Simulation summary

According to DFT-HSE06, a neutral v(In) center (next to 2 As and 2 P) in ordered InP0.75As0.25 (space group Pmm2) (32-atom supercell, referenced to the pure elements) (remark: doubtful: it includes the strain energy of another functional's geometry) has a formation energy of 4.97 eV. According to DFT-PBEsol, a neutral Ba vacancy (6-fold site) in Ba4BiI5 (space group Immm) (30-atom cell, from the pure elements) has a formation energy of 4.08 eV. At the PET-MAD-S 1.6 (machine-learned potential) level, a neutral v(Pd) center (next to 1 Al, 2 In and 9 Pd) in Pd8InAl2 (space group P-1) (33-atom supercell, referenced to the pure elements) shows a formation energy of 1.43 eV. At the r2SCAN+rVV10 level, a neutral Te(Zr) center in ZrPt2S2Te4 (space group P3m1) (36-atom supercell, referenced to the pure elements) shows a formation energy of 4.27 eV. At the optPBE-vdW level, a neutral Sr(Mg) center in ordered Ba0.5Sr0.5MgSi (space group P4mm) (24-atom supercell, referenced to the pure elements) (remark: doubtful: it includes the strain energy of another functional's geometry) shows a formation energy of 0.99 eV. According to DFT-HSE06, a neutral v(Au) center in Au2In6Sn (space group P-3m1) (36-atom supercell, referenced to the pure elements) (remark: doubtful: it includes the strain energy of another functional's geometry) has a formation energy of 1.29 eV. According to PBEsol+D3(BJ), a neutral Sb(i) center in Ga5Al2As6Sb (space group R3m) (42-atom supercell, referenced to the pure elements) (remark: doubtful: it includes the strain energy of another functional's geometry) has a formation energy of 3.04 eV. According to SevenNet-l3i5 (machine-learned potential), a neutral v(Ba) center in double perovskite Ba2CdTeO6 (30-atom supercell, referenced to the pure elements) has a formation energy of 8.52 eV. According to DFT-HSE06, a neutral S vacancy (site 5 of 5) in a sheet of WMo2S5Te (27-atom cell, from the pure elements) has a formation energy of 2.97 eV. At the r2SCAN+D4 level, a neutral Te(i) center in ordered Cd0.2Zn0.8Te (space group Cm) (30-atom supercell, referenced to the pure elements) (remark: doubtful: it includes the strain energy of another functional's geometry) shows a formation energy of 2.29 eV. According to r2SCAN+D3(BJ)-ATM, a neutral Cs vacancy in CsRbC2 (space group Pnma) (32-atom cell, from the pure elements) (remark: doubtful: it includes the strain energy of another functional's geometry) has a formation energy of 3.17 eV. At the MACE-MPA-0 (machine-learned potential) level, a neutral Ni vacancy (12-fold site) in LaNi6Si4 (space group P-6m2) (33-atom cell, from the pure elements) shows a formation energy of 1.32 eV. At the DFT (LDA) level, a neutral Ga(Al) center in Ga2AlN3 (space group C2221) (48-atom supercell, referenced to the pure elements) (remark: doubtful: it includes the strain energy of another functional's geometry) shows a formation energy of 1.90 eV. At the DFT-r2SCAN level, a neutral v(S) center (site 1 of 3) in ordered Cd0.5Zn0.5S0.5Se0.5 (space group Pmm2) (24-atom supercell, referenced to the pure elements) shows a formation energy of 3.18 eV. According to DFT-HSE06, a neutral v(Se) center (site 3 of 4) in Nb2WReSe8 (space group Pmm2) (24-atom supercell, referenced to the pure elements) (remark: doubtful: it includes the strain energy of another functional's geometry) has a formation energy of 3.01 eV. At the DFT-PBEsol level, a neutral Sc(Sb) center in K2ScSbTe4 (space group P2/m) (32-atom supercell, referenced to the pure elements) shows a formation energy of -2.93 eV. According to DFT-PBEsol, a neutral Cr(Cu) center in CuCrS2 (space group R3m) (28-atom supercell, referenced to the pure elements) has a formation energy of 0.74 eV. According to DFT-HSE06, a neutral v(Rh) center in ScRh3B (space group Pm-3m) (35-atom supercell, referenced to the pure elements) (remark: doubtful: it includes the strain energy of another functional's geometry) has a formation energy of 1.64 eV. At the DFT-HSE06 level, a neutral Al(Ni) center in Ti2NiAl (space group I4/mmm) (32-atom supercell, referenced to the pure elements) (remark: doubtful: it includes the strain energy of another functional's geometry) shows a formation energy of 0.77 eV. According to DFT-PBEsol, a neutral Ge vacancy in KLaGeS4 (space group P21) (28-atom cell, from the pure elements) has a formation energy of 3.40 eV. According to DFT-HSE06, a neutral v(Ga) center in MgZn6Ga2 (space group Immm) (27-atom supercell, referenced to the pure elements) (remark: doubtful: it includes the strain energy of another functional's geometry) has a formation energy of -0.12 eV. At the DFT-HSE06 level, a neutral Cu(Ga) center in Sc4Pd2CuGa (space group R-3m) (32-atom supercell, referenced to the pure elements) (remark: doubtful: it includes the strain energy of another functional's geometry) shows a formation energy of 0.81 eV. According to DFT-HSE06, a neutral Ag(Sc) center (8-fold site) in Sc4PdAg3 (space group P4/mmm) (32-atom supercell, referenced to the pure elements) (remark: doubtful: it includes the strain energy of another functional's geometry) has a formation energy of 0.75 eV. At the DFT-HSE06 level, a neutral Al(Mg) center in MgPtAl5 (space group P4/mmm) (28-atom supercell, referenced to the pure elements) (remark: doubtful: it includes the strain energy of another functional's geometry) shows a formation energy of 0.38 eV. According to TM, a neutral Ta(Hf) center in ordered HfTa0.5Nb1.5C3 (space group P-3m1) (36-atom supercell, referenced to the pure elements) (remark: doubtful: it includes the strain energy of another functional's geometry) has a formation energy of 0.94 eV. At the DFT (LDA) level, a neutral H(i) center in Cd4FeOSe4 (space group I-4) (30-atom supercell, referenced to the pure elements) (remark: doubtful: it includes the strain energy of another functional's geometry) shows a formation energy of 0.09 eV. According to PET-OMat-S (machine-learned potential), a neutral P(N) center (site 2 of 4) in ordered Ga0.5Al2.5N2P (space group P3m1) (36-atom supercell, referenced to the pure elements) has a formation energy of 1.92 eV. According to DFT-HSE06, a neutral v(N) center (site 5 of 5) in Hf3Zr3CN5 (space group P3m1) (36-atom supercell, referenced to the pure elements) (remark: doubtful: it includes the strain energy of another functional's geometry) has a formation energy of 3.10 eV. According to DFT-HSE06, a neutral Pt vacancy in Pt2AuCu5 (space group I4/mmm) (32-atom cell, from the pure elements) (remark: doubtful: it includes the strain energy of another functional's geometry) has a formation energy of 1.62 eV. At the rev-vdW-DF2 level, a neutral Va(Pd) center in V3Pd2 (space group I4/mmm) (25-atom cell, V-rich growth conditions) (remark: doubtful: it includes the strain energy of another functional's geometry) shows a formation energy of 1.49 eV. According to MACE-MPA-0+D3(BJ) (machine-learned potential), a neutral v(Sb) center in Ba2Zn2AsSbF2 (space group P4mm) (32-atom supercell, referenced to the pure elements) has a formation energy of 1.82 eV. At the N12 level, a neutral La vacancy in LaNiAgSi2 (space group P4/nmm) (30-atom cell, from the pure elements) (remark: doubtful: it includes the strain energy of another functional's geometry) shows a formation energy of 6.13 eV.